Q: What does PET-OMat-S (machine-learned potential) give for a freestanding sheet of Ge2SSe (+0.5% biaxial strain in its plane) (remark: doubtful: it relaxed to a cell whose proportions differ from the given one's by over 8%)?
A: The strain energy is 0.299 meV per atom and the mean in-plane stress (σ_xx + σ_yy)/2 (negative in compression) is 0.225 N/m.